Simulation summary

formula; space group; system; theory; remark; isotropic part of the ²⁹Si hyperfine tensor [MHz]; ²⁹Si dipolar hyperfine coupling T (A∥ = a_iso + 2T) [MHz]
β-Si3N4; -; nearest-neighbor B_Si–V_N pair, charge +1, spin 1/2, on the N site with 3 Si at a mean 1.73 Å, about Cs symmetry, nucleus: Si with 4 N at 1.72 to 1.75 Å, 2.98 Å from the atom with the most spin, mean of 2 alike; DFT-HSE06; "this charge is never the stable one; the isotropic part lacks core polarization"; -7.64; -0.49
Si; -; Pt_Si, charge +1, spin 1/2, about C3v symmetry, nucleus: Si with 3 Si at 2.35 to 2.36 Å and 1 Pt at 2.37 Å, with the most spin; DD-PBE0 on HSE06 geometries; the isotropic part lacks core polarization; -64.1; -25.8
low quartz (SiO2); -; Sb_Si, charge 0, spin 1/2, about C1 symmetry, nucleus: Si with 4 O at 1.61 to 1.62 Å, 3.34 Å from the atom with the most spin; PBEsol on HSE06 geometries; the isotropic part lacks core polarization; -17.0; -1.08
3C-SiC; F-43m; V_Si, 3C polytype, charge -1, spin 3/2, about Td symmetry, nucleus: Si with 4 C at 1.88 to 1.89 Å, 4.73 Å from the atom with the most spin, mean of 12 alike; DD-PBE0 on HSE06 geometries; the isotropic part lacks core polarization; 0.57; -0.06
zincblende SiGe; -; Ge_i, an ordered alloy, charge +1, spin 1/2, about Cs symmetry, nucleus: Si with 2 Si at 2.44 Å and 4 Ge at 2.47 to 2.62 Å, part of the defect and with the most spin; DD-PBE0 on HSE06 geometries; "this charge is never the stable one; the isotropic part lacks core polarization"; -89.7; -32.7
Si2N2O; Cmc21; Zn on Si's site, charge +1, spin 3/2, about C1 symmetry, nucleus: Si with 1 O at 1.61 Å and 3 N at 1.70 to 1.74 Å, 1.74 Å from the atom with the most spin, mean of 3 alike; r2SCAN on HSE06 geometries; "not fully relaxed; the isotropic part lacks core polarization"; 10.3; 0.16